Computed values

Zr2Ni2GaSb (I-42d) by r²SCAN (remark: doubtful) => CBM effective mass 0.66 mₑ
Hg3STe2 (I-4m2) by PET-OMat-S (machine-learned potential) => heat of formation -0.1 eV/atom
La6RhCo (R-3), Ru substituting for Rh, 1 in 4 by PET-OMat-S (machine-learned potential) => energy of substitution 0.7 eV
chalcopyrite CdSiAs2 by DD-PBE0 => computed widest gap in the density of states around E_F 0.993 eV, computed ε(lowest unoccupied) − ε(highest occupied) 0.993 eV; vs lab value: band gap 1.55 eV (chalcopyrite)